rhombohedral HfTiBS in R3m | hybrid DFT (HSE06) | volume per atom: 14.5 Å^3/atom
hexagonal Ti<sub>6</sub>InSb<sub>2</sub> in P-62m | r2SCAN+SOC | volume per atom: 19.0 Å^3/atom
monoclinic ordered Cs<sub>0.5</sub>Rb<sub>0.5</sub>LiZnS<sub>2</sub> in C2 | hybrid DFT (HSE06) | volume per atom: 23.2 Å^3/atom
orthorhombic ScInGaAl in Pmmm | AM05 | volume per atom: 18.4 Å^3/atom